Calculated properties

[r²SCAN+U] In3VO6 [R-3, #148]: in-plane (ab) electron effective mass = 0.28 mₑ, electron effective mass m_e* along the c direction = 0.30 mₑ
[r2SCAN meta-GGA] calcium nitride [P-3m1, #164]: in-plane (ab) electron effective mass = 0.87 mₑ, electron effective mass m_e* along the c direction = 2.4 mₑ
[r²SCAN+rVV10] BiSb7Te12 [C2/m, #12]: m_e* at 2° from a = 0.13 mₑ, b-axis electron effective mass = 0.14 mₑ, conduction-band effective mass at 2° from the normal to the (001) plane = 0.37 mₑ
[r²SCAN+rVV10] CsNaTcBr6 [P-31c, #163]: in-plane (ab) electron effective mass = 9.0 mₑ
[r2SCAN meta-GGA] Li3Nd2HoS6 [C2/m, #12]: conduction-band effective mass at 3° from the normal to the (001) plane = 0.54 mₑ, electron mass transverse to that direction = 0.46 mₑ
[r²SCAN+rVV10] Rb2K2CdAs2 [R-3m, #166]: in-plane (ab) electron effective mass = 0.28 mₑ, electron effective mass m_e* along the c direction = 0.25 mₑ
[r²SCAN+U] NbWO5 [C2/c, #15]: m_e* at 4° from the (100) plane normal = 0.40 mₑ, b-axis electron effective mass = 1.1 mₑ, m_e* at 4° from c = 2.6 mₑ
[r2SCAN meta-GGA] weberite-type Gd3NbO7 [Cmcm, #63]: electron effective mass m_e* along the c direction = 0.92 mₑ, b-axis electron effective mass = 2.2 mₑ, effective electron mass in the a direction = 4.3 mₑ
[r²SCAN+rVV10] K2Fe2SeS3 [P1]: m_e* at 4° from a = 2.2 mₑ, effective electron mass at 20° to the [011] direction = 8.4 mₑ, effective electron mass at 6° to the [01−1] direction = 14 mₑ
[r2SCAN meta-GGA] CaMn2As2 [I4/mmm]: in-plane (ab) electron effective mass = 1.1 mₑ, electron effective mass m_e* along the c direction = 0.51 mₑ
[r²SCAN+U] Mg2VWO6 [P2_1/c, #14]: b-axis electron effective mass = 2.2 mₑ, m_e* at 3° from a = 3.4 mₑ, conduction-band effective mass at 3° from the normal to the (001) plane = 10 mₑ
[r²SCAN+rVV10] C14H12CdN6O6 [P2_1/c, #14]: b-axis electron effective mass = 1.7 mₑ, effective electron mass at 5° to the [101] direction = 10 mₑ, effective electron mass at 7° to the [10−1] direction = 33 mₑ
[r2SCAN meta-GGA] LaY3Al4O12 [R32]: in-plane (ab) electron effective mass = 2.2 mₑ, electron effective mass m_e* along the c direction = 1.6 mₑ
[r2SCAN meta-GGA] LiAc2RuO6 [C2/m]: m_e* at 9° from the (100) plane normal = 1.3 mₑ, m_e* at 9° from c = 2.2 mₑ, b-axis electron effective mass = 2.3 mₑ
[r²SCAN+U] Ca2TiVO6 [P2_1/c, #14]: b-axis electron effective mass = 0.57 mₑ, effective electron mass in the a direction = 0.80 mₑ, electron effective mass perpendicular to the ab plane = 19 mₑ
[r2SCAN meta-GGA] KTlTiF6 [P312, #149]: in-plane (ab) electron effective mass = 48 mₑ, electron effective mass m_e* along the c direction = 12 mₑ
[r2SCAN meta-GGA] Ir2Cd3H12 [P1, #1]: conduction-band effective mass 30° off the ac-plane normal = 0.34 mₑ, effective electron mass at 6° to the [011] direction = 1.6 mₑ, m_e* at 16° from a = 4.8 mₑ
[r²SCAN+rVV10] C16H15N3O [P-1, #2]: effective electron mass at 11° to the [10−1] direction = 4.9 mₑ, conduction-band effective mass 18° off the ac-plane normal = 7.4 mₑ, effective electron mass at 16° to the [111] direction = 33 mₑ
[r2SCAN meta-GGA] BaV8O21 [P-1]: effective electron mass in the a direction = 0.63 mₑ, effective mass of electrons normal to the (010) plane = 5.1 mₑ
[r²SCAN+U] Li2MnVF6 [R3]: in-plane (ab) electron effective mass = 0.62 mₑ, electron effective mass m_e* along the c direction = 0.61 mₑ
[r²SCAN+U] CsVO(PO4) [P2_12_12_1, #19]: electron effective mass m_e* along the c direction = 12 mₑ, effective electron mass in the a direction = 26 mₑ, b-axis electron effective mass = 48 mₑ
[r²SCAN+rVV10] ordered RbAgSe0.5S0.5 [Amm2, #38]: effective electron mass in the a direction = 0.35 mₑ, b-axis electron effective mass = 0.66 mₑ, electron effective mass m_e* along the c direction = 0.71 mₑ
[r²SCAN+rVV10] CaYbI4 [C2/m, #12]: electron effective mass m_e* along the c direction = 0.48 mₑ, b-axis electron effective mass = 0.48 mₑ, m_e* (⊥ bc) = 2.8 mₑ
[r²SCAN+U] LiFeV(P2O7)2 [P1]: effective electron mass in the a direction = 1.8 mₑ
[r2SCAN meta-GGA] Fr(O2)4 [Immm]: effective electron mass in the a direction = 3.0 mₑ, b-axis electron effective mass = 3.3 mₑ, electron effective mass m_e* along the c direction = 6.9 mₑ
[r²SCAN+rVV10] K2AgPSe4 [Fddd, #70]: b-axis electron effective mass = 0.49 mₑ, electron effective mass m_e* along the c direction = 0.49 mₑ, effective electron mass in the a direction = 0.79 mₑ
[r²SCAN+rVV10] C7H3N2O6Rb [C2/c]: conduction-band effective mass at 6° from the normal to the (001) plane = 1.7 mₑ, m_e* at 6° from a = 4.8 mₑ, b-axis electron effective mass = 11 mₑ
[r²SCAN+U+rVV10] Rb2CuCoBr6 [P-1, #2]: m_e* at 5° from a = 1.1 mₑ, electron effective mass at 5° from the b axis = 1.4 mₑ, electron effective mass perpendicular to the ab plane = 13 mₑ
[r2SCAN meta-GGA] Na2CrH5 [Pnma, #62]: b-axis electron effective mass = 2.0 mₑ, effective electron mass in the a direction = 2.4 mₑ, electron effective mass m_e* along the c direction = 4.2 mₑ
[r²SCAN+rVV10] TlIn2AcBr6 [R3, #146]: in-plane (ab) electron effective mass = 1.7 mₑ, electron effective mass m_e* along the c direction = 1.1 mₑ
[r²SCAN+rVV10] ZnIn2Se4 [R3m]: in-plane (ab) electron effective mass = 0.10 mₑ, electron effective mass m_e* along the c direction = 0.11 mₑ
[r²SCAN+rVV10] Na2MgHfTe4 [P2/m]: b-axis electron effective mass = 0.16 mₑ, effective mass of electrons in the [101] direction = 0.93 mₑ, effective electron mass at 3° to the [10−1] direction = 35 mₑ